Calculated properties

Crystal  Case  Functional  Remark  Result
amorphous Ga-Zn oxide (Ga:Zn = 1:2)  O atom (neighbours Ga at 1.82 Å (which has 4 O), Zn at 1.92 Å (4 O), Zn at 1.94 Å (4 O)), defect-free, quenched sample 3, 1 eV broadening, energy scale calibrated to ZnO's measured peak  LAK with a full core hole on r2SCAN geometries  such values missed their lab check; a learned potential made the glass  onset of the O K-edge absorption (where the cross-section reaches 0.25 Mb) 532.06 eV; centroid of the O K-edge absorption (over 528 to 548 eV) 538.47 eV; peak energy of the O K-edge absorption (1st of 2 peaks) 536.9 eV; peak energy of the O K-edge absorption (2nd of 2 peaks) 543.5 eV
amorphous In-Ga-Zn oxide (In:Ga:Zn = 2:3:1)  mean spectrum of 8 random O atoms, defect-free, quenched sample 1, 1 eV broadening, energy scale calibrated to ZnO's measured peak  LAK with a full core hole on r2SCAN geometries  such values missed their lab check; a learned potential made the glass  onset of the O K-edge absorption (where the cross-section reaches 0.25 Mb) 532.12 eV; centroid of the O K-edge absorption (over 528 to 548 eV) 538.60 eV; peak energy of the O K-edge absorption (the only peak) 534.8 eV
a-In–Ga–Zn–O with cation ratio In:Ga:Zn = 3:2:1  O atom (neighbours In at 2.11 Å (which has 6 O), In at 2.16 Å (6 O), In at 2.21 Å (6 O), Zn at 2.22 Å (5 O)), defect-free, quenched sample 6, 1 eV broadening, energy scale calibrated to ZnO's measured peak  r2SCAN with half a core hole  such values missed their lab check; a learned potential made the glass  onset of the O K-edge absorption (where the cross-section reaches 0.25 Mb) 531.33 eV; centroid of the O K-edge absorption (over 528 to 548 eV) 538.41 eV; peak energy of the O K-edge absorption (1st of 4 peaks) 533.0 eV; peak energy of the O K-edge absorption (2nd of 4 peaks) 536.2 eV; peak energy of the O K-edge absorption (3rd of 4 peaks) 537.8 eV; peak energy of the O K-edge absorption (4th of 4 peaks) 540.4 eV
a-In–Ga–Zn–O with cation ratio In:Ga:Zn = 1:4:1  O atom (neighbours Ga at 1.81 Å (which has 4 O), Ga at 1.92 Å (5 O), In at 2.15 Å (6 O)), defect-free, quenched sample 6, 1 eV broadening, energy scale calibrated to ZnO's measured peak  r2SCAN with a full core hole  such values missed their lab check; a learned potential made the glass  onset of the O K-edge absorption (where the cross-section reaches 0.25 Mb) 532.23 eV; centroid of the O K-edge absorption (over 528 to 548 eV) 538.76 eV; peak energy of the O K-edge absorption (1st of 3 peaks) 534.4 eV; peak energy of the O K-edge absorption (2nd of 3 peaks) 540.0 eV; peak energy of the O K-edge absorption (3rd of 3 peaks) 543.0 eV
indium zinc oxide (amorphous, 1 In per 2 Zn)  O atom (neighbours Zn at 1.92 Å (which has 4 O), In at 2.03 Å (5 O), In at 2.08 Å (6 O)), defect-free, quenched sample 2, 1 eV broadening, energy scale calibrated to ZnO's measured peak  LAK with a full core hole on r2SCAN geometries  such values missed their lab check; a learned potential made the glass  onset of the O K-edge absorption (where the cross-section reaches 0.25 Mb) 531.32 eV; centroid of the O K-edge absorption (over 528 to 548 eV) 538.46 eV; peak energy of the O K-edge absorption (1st of 2 peaks) 533.2 eV; peak energy of the O K-edge absorption (2nd of 2 peaks) 536.2 eV
a-In–Ga–Zn–O with cation ratio In:Ga:Zn = 3:1:2  mean spectrum of 56 random O atoms, defect-free, 1 eV broadening, energy scale calibrated to ZnO's measured peak  r2SCAN with a full core hole  such values missed their lab check; a learned potential made the glass  onset of the O K-edge absorption (where the cross-section reaches 0.25 Mb) 531.70 eV; centroid of the O K-edge absorption (over 528 to 548 eV) 538.45 eV; peak energy of the O K-edge absorption (the only peak) 534.0 eV
indium zinc oxide (amorphous, 2 In per 1 Zn)  O atom (neighbours Zn at 1.95 Å (which has 4 O), Zn at 2.02 Å (5 O), In at 2.18 Å (5 O), In at 2.44 Å (6 O)), defect-free, quenched sample 8, 1 eV broadening, energy scale calibrated to ZnO's measured peak  r2SCAN with half a core hole  such values missed their lab check; a learned potential made the glass  onset of the O K-edge absorption (where the cross-section reaches 0.25 Mb) 531.40 eV; centroid of the O K-edge absorption (over 528 to 548 eV) 538.41 eV; peak energy of the O K-edge absorption (1st of 2 peaks) 533.4 eV; peak energy of the O K-edge absorption (2nd of 2 peaks) 538.6 eV
amorphous InGaZnO4 cooled from the melt at 270 K/ps  O atom (neighbours Ga at 1.92 Å (which has 5 O), Zn at 1.98 Å (5 O), In at 2.08 Å (6 O)), defect-free, quenched sample 8, 1 eV broadening, energy scale calibrated to ZnO's measured peak  r2SCAN with half a core hole  such values missed their lab check; a learned potential made the glass  onset of the O K-edge absorption (where the cross-section reaches 0.25 Mb) 531.68 eV; centroid of the O K-edge absorption (over 528 to 548 eV) 538.73 eV; peak energy of the O K-edge absorption (1st of 4 peaks) 533.7 eV; peak energy of the O K-edge absorption (2nd of 4 peaks) 537.2 eV; peak energy of the O K-edge absorption (3rd of 4 peaks) 538.7 eV; peak energy of the O K-edge absorption (4th of 4 peaks) 541.0 eV
a-In–Ga–Zn–O with cation ratio In:Ga:Zn = 5:1:3  O atom (neighbours In at 2.10 Å (which has 5 O), In at 2.13 Å (6 O), In at 2.17 Å (6 O), In at 2.55 Å (6 O)), defect-free, quenched sample 5, 1 eV broadening, energy scale calibrated to ZnO's measured peak  r2SCAN with half a core hole  such values missed their lab check; a learned potential made the glass  onset of the O K-edge absorption (where the cross-section reaches 0.25 Mb) 531.08 eV; centroid of the O K-edge absorption (over 528 to 548 eV) 538.34 eV; peak energy of the O K-edge absorption (1st of 3 peaks) 533.1 eV; peak energy of the O K-edge absorption (2nd of 3 peaks) 539.0 eV; peak energy of the O K-edge absorption (3rd of 3 peaks) 543.7 eV
gallium zinc oxide (amorphous, 1 Ga per 5 Zn)  O atom (neighbours Ga at 1.85 Å (which has 4 O), Zn at 1.91 Å (4 O), Zn at 1.98 Å (4 O), Zn at 2.40 Å (4 O)), defect-free, quenched sample 5, 1 eV broadening, energy scale calibrated to ZnO's measured peak  r2SCAN with a full core hole  such values missed their lab check; a learned potential made the glass  onset of the O K-edge absorption (where the cross-section reaches 0.25 Mb) 532.41 eV; centroid of the O K-edge absorption (over 528 to 548 eV) 538.83 eV; peak energy of the O K-edge absorption (1st of 4 peaks) 534.2 eV; peak energy of the O K-edge absorption (2nd of 4 peaks) 538.0 eV; peak energy of the O K-edge absorption (3rd of 4 peaks) 541.9 eV; peak energy of the O K-edge absorption (4th of 4 peaks) 546.3 eV
amorphous Ga-Zn oxide (Ga:Zn = 5:1)  O atom (neighbours Ga at 1.83 Å (which has 4 O), Ga at 1.84 Å (4 O), Ga at 1.91 Å (4 O)), defect-free, quenched sample 5, 1 eV broadening, energy scale calibrated to ZnO's measured peak  LAK with a full core hole on r2SCAN geometries  such values missed their lab check; a learned potential made the glass  onset of the O K-edge absorption (where the cross-section reaches 0.25 Mb) 533.02 eV; centroid of the O K-edge absorption (over 528 to 548 eV) 539.05 eV; peak energy of the O K-edge absorption (1st of 2 peaks) 534.2 eV; peak energy of the O K-edge absorption (2nd of 2 peaks) 538.2 eV
indium zinc oxide (amorphous, 1 In per 1 Zn)  O atom (neighbours In at 2.08 Å (which has 6 O), In at 2.11 Å (6 O), In at 2.16 Å (5 O)), defect-free, quenched sample 7, 1 eV broadening, energy scale calibrated to ZnO's measured peak  r2SCAN with half a core hole  such values missed their lab check; a learned potential made the glass  onset of the O K-edge absorption (where the cross-section reaches 0.25 Mb) 530.81 eV; centroid of the O K-edge absorption (over 528 to 548 eV) 538.11 eV; peak energy of the O K-edge absorption (1st of 5 peaks) 532.6 eV; peak energy of the O K-edge absorption (2nd of 5 peaks) 534.0 eV; peak energy of the O K-edge absorption (3rd of 5 peaks) 536.2 eV; peak energy of the O K-edge absorption (4th of 5 peaks) 539.3 eV
amorphous In-Ga-Zn oxide (In:Ga:Zn = 1:3:2)  O atom (neighbours Ga at 1.80 Å (which has 4 O), Zn at 1.87 Å (4 O), Zn at 1.99 Å (3 O)), defect-free, quenched sample 8, 1 eV broadening, energy scale calibrated to ZnO's measured peak  LAK with a full core hole on r2SCAN geometries  such values missed their lab check; a learned potential made the glass  onset of the O K-edge absorption (where the cross-section reaches 0.25 Mb) 532.27 eV; centroid of the O K-edge absorption (over 528 to 548 eV) 538.65 eV; peak energy of the O K-edge absorption (1st of 3 peaks) 534.2 eV; peak energy of the O K-edge absorption (2nd of 3 peaks) 537.0 eV; peak energy of the O K-edge absorption (3rd of 3 peaks) 544.7 eV
indium gallium oxide (amorphous, 1 In per 1 Ga)  O atom (of a hydroxyl; neighbours Ga at 1.88 Å (which has 4 O), In at 2.12 Å (6 O); H at 0.994 Å; 0.99 Å from the defect) at interstitial H (charge +1; as a hydroxyl; nearest metals Ga at 2.5 Å, In at 2.7 Å, In at 2.7 Å, Ga at 2.8 Å and In at 3.1 Å), 1 eV broadening, energy scale calibrated to ZnO's measured peak  LAK with a full core hole on r2SCAN geometries  such values missed their lab check; a learned potential made the glass  onset of the O K-edge absorption (where the cross-section reaches 0.25 Mb) 533.34 eV; centroid of the O K-edge absorption (over 528 to 548 eV) 539.98 eV; peak energy of the O K-edge absorption (1st of 2 peaks) 537.7 eV; peak energy of the O K-edge absorption (2nd of 2 peaks) 539.8 eV
indium zinc oxide (amorphous, 5 In per 1 Zn)  O atom (neighbours In at 2.05 Å (which has 5 O), In at 2.21 Å (6 O), In at 2.21 Å (5 O)), defect-free, quenched sample 7, 1 eV broadening, energy scale calibrated to ZnO's measured peak  r2SCAN with half a core hole  such values missed their lab check; a learned potential made the glass  onset of the O K-edge absorption (where the cross-section reaches 0.25 Mb) 530.76 eV; centroid of the O K-edge absorption (over 528 to 548 eV) 538.02 eV; peak energy of the O K-edge absorption (1st of 3 peaks) 533.0 eV; peak energy of the O K-edge absorption (2nd of 3 peaks) 536.3 eV; peak energy of the O K-edge absorption (3rd of 3 peaks) 539.6 eV
gallium zinc oxide (amorphous, 2 Ga per 1 Zn)  O atom (neighbours Zn at 1.96 Å (which has 5 O), Zn at 1.98 Å (5 O), Ga at 2.00 Å (4 O), Zn at 2.02 Å (4 O)), defect-free, quenched sample 2, 1 eV broadening, energy scale calibrated to ZnO's measured peak  LAK with a full core hole on r2SCAN geometries  such values missed their lab check; a learned potential made the glass  onset of the O K-edge absorption (where the cross-section reaches 0.25 Mb) 532.03 eV; centroid of the O K-edge absorption (over 528 to 548 eV) 538.81 eV; peak energy of the O K-edge absorption (1st of 3 peaks) 535.8 eV; peak energy of the O K-edge absorption (2nd of 3 peaks) 539.2 eV; peak energy of the O K-edge absorption (3rd of 3 peaks) 546.3 eV